First-principles data

According to DFT-r2SCAN, a Ga dangling bond (backed by three N) with added F near the interface of SiO2 on GaN(1-100) (0.6 Å into the GaN from interface 1) (remark: one site in one model; the site was built around H, so may be tight; a lower structure may be missing; not checked against measurements) has a passivation reaction energy (negative if exothermic) exchanging atoms with F2 molecules (Fermi level at mid-gap of GaN) of -3.39 eV and a passivation reaction energy (negative if exothermic) from HF, releasing 1/2 H2 (Fermi level at mid-gap of GaN) of -0.57 eV.

At the DFT-r2SCAN level, the nitrogen-vacancy–fluorine complex near the interface of Si3N4-capped polar GaN (1.5 Å into amorphous Si3N4 from interface 1 (Ga face, (0001), of GaN)) (remark: one site in one model; the defect moves or rebonds away from this site; not checked against measurements) shows a passivation reaction energy (negative if exothermic) exchanging atoms with F2 molecules (Fermi level at mid-gap of GaN) of -4.33 eV and a passivation reaction energy (negative if exothermic) from HF, releasing 1/2 H2 (Fermi level at mid-gap of GaN) of -1.51 eV.

According to HISS, V_O+F near the SiO2-on-Si(001) interface (model 3) (d_int = 0.4 Å (in a-SiO2, from interface #1)) (remark: one site in one model; the passivant doesn't stay bonded at the defect; its rebonding leaves an atom further out short of a bond; its depth differs with its charge; not checked against measurements) has a passivation reaction energy (negative if exothermic) exchanging atoms with F2 molecules (Fermi level at mid-gap of Si) of -3.98 eV and a passivation reaction energy (negative if exothermic) from HF, releasing 1/2 H2 (Fermi level at mid-gap of Si) of -0.94 eV.

At the DFT-r2SCAN level, F-decorated O vacancy near the interface of amorphous ZrO2 on amorphous Al2O3 (d_int = 1.9 Å (in a-Al2O3, from interface #1)) (remark: one site in one model; a lower structure may be missing; not checked against measurements) shows a passivation reaction energy (negative if exothermic) exchanging atoms with F2 molecules (Fermi level at mid-gap of amorphous ZrO2) of -3.83 eV and a passivation reaction energy (negative if exothermic) from HF, releasing 1/2 H2 (Fermi level at mid-gap of amorphous ZrO2) of -1.02 eV.

According to DFT-HSE06, V_O+F near the interface of the Hf0.5Zr0.5O2/SiO2/Si(001) stack (0.1 Å into a-Hf0.5Zr0.5O2 from interface 2 (first SiO2-Hf0.5Zr0.5O2 interface)) (remark: one site in one model; the defect moves or rebonds away from this site; includes a wider rearrangement of the stack; a lower state of another sort isn't counted; a lower structure may be missing; not checked against measurements) has a passivation reaction energy (negative if exothermic) exchanging atoms with F2 molecules (Fermi level at mid-gap of Si) of -4.57 eV and a passivation reaction energy (negative if exothermic) from HF, releasing 1/2 H2 (Fermi level at mid-gap of Si) of -1.67 eV.

At the HISS level, an O vacancy plus F close to the interface between amorphous HfO2 and a WS2 monolayer (d_int = 1.1 Å (in a-HfO2, from interface #1)) (remark: one site in one model; the defect moves or rebonds away from this site; a lower structure may be missing; not checked against measurements) shows a passivation reaction energy (negative if exothermic) exchanging atoms with F2 molecules (Fermi level at mid-gap of monolayer WS2) of -3.95 eV and a passivation reaction energy (negative if exothermic) from HF, releasing 1/2 H2 (Fermi level at mid-gap of monolayer WS2) of -0.91 eV.

According to DFT-r2SCAN, a Si dangling bond (backed by three O) with added F near the interface of SiO2 on Si0.75Ge0.25(001) strained to Si (d_int = 3.6 Å (in a-SiO2, from interface #2)) (remark: one site in one model; the site was built around H, so may be tight; a lower structure may be missing; not checked against measurements) has a passivation reaction energy (negative if exothermic) exchanging atoms with F2 molecules (Fermi level at mid-gap of Si0.75Ge0.25) of -6.18 eV and a passivation reaction energy (negative if exothermic) from HF, releasing 1/2 H2 (Fermi level at mid-gap of Si0.75Ge0.25) of -3.36 eV.

At the DFT-r2SCAN level, Al_Ga-F complex near the a-HfO2/a-InGaZnO4 interface (d_int = 1.0 Å (in a-InGaZnO4, from interface #1)) (remark: one site in one model; the passivant doesn't stay bonded at the defect; includes a wider rearrangement of the stack; not checked against measurements) shows a passivation reaction energy (negative if exothermic) exchanging atoms with F2 molecules (Fermi level at mid-gap of amorphous InGaZnO4) of -2.14 eV and a passivation reaction energy (negative if exothermic) from HF, releasing 1/2 H2 (Fermi level at mid-gap of amorphous InGaZnO4) of 0.68 eV.

According to DFT-r2SCAN, a Si dangling bond (backed by two Si and one O) with added F near the interface of Al-doped HfO2/SiO2 on Si(001) (bottom interface Si(001)/SiO2, no. 4, 0.5 Å on the Si side) (remark: one site in one model; the site was built around H, so may be tight; a lower structure may be missing; not checked against measurements) has a passivation reaction energy (negative if exothermic) exchanging atoms with F2 molecules (Fermi level at mid-gap of Si) of -5.50 eV and a passivation reaction energy (negative if exothermic) from HF, releasing 1/2 H2 (Fermi level at mid-gap of Si) of -2.68 eV.

At the DFT-r2SCAN level, an O vacancy with 2 F atoms added near the interface between amorphous Al2O3 and β-Ga2O3(-201) (1.1 Å from interface 1 on the β-Ga2O3 side) (remark: one site in one model; not checked against measurements) shows a passivation reaction energy (negative if exothermic) exchanging atoms with F2 molecules (Fermi level at mid-gap of β-Ga2O3) of -5.94 eV and a passivation reaction energy (negative if exothermic) from 2 HF, releasing H2 (Fermi level at mid-gap of β-Ga2O3) of -0.31 eV.

According to DFT-HSE06, an O vacancy with added 2 F near the interface of nitrided SiO2 on the polar faces of 4H-SiC (0.9 Å inside the nitrided a-SiO2 layer from interface 1, the (0001) Si face of 4H-SiC) (remark: one site in one model; not checked against measurements) has a passivation reaction energy (negative if exothermic) exchanging atoms with F2 molecules (Fermi level at mid-gap of 4H-SiC) of -9.19 eV and a passivation reaction energy (negative if exothermic) from 2 HF, releasing H2 (Fermi level at mid-gap of 4H-SiC) of -3.38 eV.